r²SCAN predicts that Al₂La₂SiGeO₁₀ [C2] has an atomic volume of 11.7 Å³/atom.
HISS gives Pt₈Rh [I4/mmm] an atomic volume of 14.8 Å³/atom.